Computed values

Calculations on a defect pair of an aluminum vacancy and interstitial nitrogen in AlZr3 (Pm-3m) with RPBE (remark: not checked against measurements; probably only metastable against splitting into two defects) yield a formation energy relative to that of N's most stable site (extreme Zr-rich limit, where a native defect costs no energy) of 1.89 eV, a formation energy relative to that of N's most stable site (extreme Al-rich limit, where a native defect costs no energy) of 3.07 eV and a formation energy relative to that of N's most stable site (chemical potentials midway between their two extremes) of 2.48 eV.
Calculations on F⁻-assisted Ge–Si bond oxidation by H2O2 in water for the GeH(SiH3)2-SiH3 cluster model of SiGe (stepwise oxidation mechanism, with 3 additional explicit waters, etchant as a preformed complex at 1 M) with ωB97M-V/SMD//B3LYP-D4 (remark: this method missed its lab check; the change with temperature is unreliable; ωB97M-V's barriers for Ge and SiGe are far above those from measured etch rates) yield a Gibbs energy barrier at 80 °C (largest rise from the reactants or any minimum reached first) of 100.2 kJ/mol and a log10 of the Eyring rate per bond in s⁻¹ (80 °C, 1 mol/L of preassociated etchant) of -2.0.
With HSE06 on r2SCAN geometries, we obtain for a Ga atom (bonded to 5 O at 1.85 to 2.06 Å) in a-In-Ga-O (cation ratio In:Ga = 1:1) (quenched, defect-free, sample ID 8) (remark: such values missed their lab check; a learned potential made the glass) a quadrupole coupling C_Q of ⁷¹Ga of 10.4 MHz.
With LC-ωPBE-D3(BJ)/SMD//B3LYP-D4, we obtain for the reaction of Sn(OH)3(OSnF2(OH)) with HF in water to yield SnF3(OH) and Sn(OH)4 (1 M undissociated species in pure water, implicit solvent only) (remark: checked against only a few measurements; the continuum hydrates HF too weakly) a Gibbs energy of reaction at 25 °C of -25.0 kJ/mol.
Calculations on an O atom (neighbours Ga at 1.97 Å (which has 6 O), In at 2.10 Å (5 O), In at 2.11 Å (4 O); 3.18 Å from the defect) at an O vacancy with one H 3.1 Å away (charge 0; as H on metal; the missing O was bonded to 1 In, 1 Ga and 2 Zn; the metals nearest to the vacant site are Zn at 1.9 Å, In at 2.2 Å, In at 2.4 Å, Ga at 2.7 Å and Ga at 3.4 Å) in amorphous In-Ga-Zn oxide (In:Ga:Zn = 4:2:3) with HSE06 on r2SCAN geometries (remark: not checked against measurements; a learned potential made the glass; it may ionize in a larger cell; this form is never the stable one in HSE06) yield an isotropic ¹⁷O hyperfine coupling of -71.2 MHz, a principal ¹⁷O hyperfine value (smallest in size) of -61.0 MHz, a principal ¹⁷O hyperfine value (middle in size) of -61.4 MHz and a principal ¹⁷O hyperfine value (largest in size) of -91.1 MHz.
Calculations on a free-standing (111) film of 10 cation layers cut from polar orthorhombic (Pca21) Hf0.5Zr0.5O2 (polar axis c, Hf and Zr in alternate planes, with 1 × (F⁻ added on the positive face and O replaced by F on the negative face) per 45 Å² cell) with r2SCAN+rVV10 (remark: not checked against measurements) yield a change from the bulk in the spacing between cation layers 1 and 2 (counted from the polarization's positive face) of 0.2 %, a change from the bulk in the spacing between cation layers 2 and 3 (counted from the polarization's positive face) of -0.2 %, a change from the bulk in the spacing between cation layers 3 and 4 (counted from the polarization's positive face) of -0.1 %, a change from the bulk in the spacing between cation layers 4 and 5 (counted from the polarization's positive face) of 0.0 %, a change from the bulk in the spacing between cation layers 5 and 6 (counted from the polarization's positive face) of -0.1 % and a change from the bulk in the spacing between cation layers 6 and 7 (counted from the polarization's positive face) of 0.0 %.
Calculations on Si-Ce co-doped Pbcn Hf0.5Zr0.5O2 (3.12 cat.% Si, 3.12 cat.% Ce) (fully relaxed, single Hf15Zr15SiCeO64 SQS) with r2SCAN+rVV10 yield a volume per cation site of 36.17 Å³.
With HSE06 on r2SCAN geometries, we obtain for an In atom (bonded to 5 O; 2.52 Å from the defect) at interstitial H (charge -1; as a hydroxyl; nearest metals Zn at 2.3 Å, In at 2.5 Å, Ga at 2.8 Å, In at 3.0 Å and Zn at 3.2 Å) in a-In–Ga–Zn–O with cation ratio In:Ga:Zn = 5:1:6 (remark: such values missed their lab check, which had only other elements; a learned potential made the glass; it may ionize in a larger cell; metals trap two of the electrons, and in HSE06 such forms are almost never as stable as charge +1; includes a lasting rearrangement of the glass; the sign means little, as η is near 1) a quadrupole coupling C_Q of ¹¹⁵In of -241 MHz.
With DFT-HSE06, we obtain for Si/Ti co-doped tetragonal ZrO2 (P42/nmc) with 3.12% Si and 3.12% Ti on the cation sites (fully relaxed, single Zr30SiTiO64 SQS) (remark: not checked against measurements) a shortest edge of the pseudocubic cell of 5.062 Å, a middle edge of the pseudocubic cell of 5.066 Å and a longest edge of the pseudocubic cell of 5.215 Å.
Calculations on the band of the bend of OH bonded to Si (the 2nd highest in wavenumber of 3 such; one mode per cell) at the reacting site before the step O-H* + SiMe3(NC4H8) → O-SiMe2(NC4H8)* + CH4 on amorphous SiO2 with 4.1 OH per nm² (1.5 nm² cell) with DFT-PBEsol (remark: such values missed their lab check in r2SCAN+rVV10; one small patch, and a learned potential made the glass) yield a harmonic wavenumber of 908 cm-1.
With DFT-r2SCAN, we obtain for an O atom (bonded to 1 Ga and 2 Zn; 1.96 Å from the defect) at interstitial H (charge -1; as a hydroxyl; nearest metals Zn at 2.2 Å, Zn at 2.4 Å, Ga at 2.4 Å, Zn at 2.7 Å and Zn at 2.8 Å) in a-In–Ga–Zn–O with cation ratio In:Ga:Zn = 1:3:6 (remark: such values missed their lab check; a learned potential made the glass; metals trap two of the electrons, and in HSE06 such forms are almost never as stable as charge +1; includes a lasting rearrangement of the glass) a quadrupole coupling C_Q of ¹⁷O of -3.60 MHz and a field-gradient asymmetry η of 0.69.
With DFT-r2SCAN, we obtain for a defect pair of interstitial oxygen and interstitial oxygen in hexagonal La2O3 (P-3m1) (charge -2, at a 6-fold site of O, C1 symmetry, local vibrational mode: the 4th highest of 6) (remark: may lie within the host's longitudinal optical band) a share of the mode's kinetic energy (on an O 2.65 Å from the defect's O, the 4th highest in share of 4 such) of 0.03.
Calculations on antimony diffusion by exchange with a vacancy in AlRh (Pm-3m) (initial configuration Sb on Rh site plus V(Rh), ground-state pair has Sb shifted to the Al site) with DFT-r2SCAN (remark: not checked against measurements; may not be converged with the cell's size; the host rearranges differently round the pair and the lone vacancy) yield a solute-vacancy binding energy (positive if they attract) of 0.43 eV.
With HSE06-D3(BJ)//r2SCAN+rVV10, we obtain for the reaction Si-H* + Y(MeCp)3 → Si-Y(MeCp)2* + MeCpH (ligand exchange on a hydrogen-ended surface) on 2×1-reconstructed Si(100) surface with each dimer atom capped by a single hydrogen atom (1.18 nm² supercell) (remark: its k-points omit Γ, so the gap may be too wide) a lowest unoccupied level of the slab (after the step, with any gaseous product gone, relative to vacuum) of -2.46 eV.
Calculations on an ordered monolayer of the carboxylic acid C3H6O2 (R-COOH → RCOO* + ½ H2, R = ethyl) on bare NiAl(110) (3.46 molecules per nm², 2 per cell) with optB88-vdW on rev-vdW-DF2 geometries (remark: this kind of calculation missed its lab check; such changes were mostly too negative; noisy by about 0.05 eV) yield a change in work function on coating of -1.69 eV.
With optB88-vdW on rev-vdW-DF2 geometries, we obtain for an ordered monolayer of the alkyne C8H6 (R-C≡CH → RCC* + ½ H2, R = phenyl) on Au(111) (clean surface) (molecules packed at 3.43 per nm², 1 to a cell) (remark: not checked against measurements; without the herringbone reconstruction) a reaction energy per molecule (from the uncoated surface and the gas, negative if favourable) of -0.22 eV.